compound & system & functional & remark & result \\
\hline
interstitial B at the metastable form of the coincidence interface of Al-terminated θ-CuAl2(001) with N-terminated WC-type TaN(0001) & most energetically favourable site, 1 impurity atom per 1.08 nm², cell matching 3:15, misorientation 15°, strain on TaN 0.1%/-3.7% & r2SCAN & an idealized interface, with no sites tried inside the TaN; the clean interface may be only metastable; a lower structure may exist & minimum B-Cu distance from the solute 2.08 angstrom; minimum B-Al distance from the solute 2.10 angstrom; V_Voronoi of the B solute 10.3 Å^3 \\
boron solute at the Σ11[1-10](113) symmetrical tilt grain boundary in face-centered cubic copper & energetically preferred site, 0.85 nm² of boundary area per solute atom & r2SCAN & - & minimum B-Cu distance from the solute 2.01 angstrom; Bader charge of the B solute -0.34 e; V_Voronoi of the B solute 7.7 Å^3 \\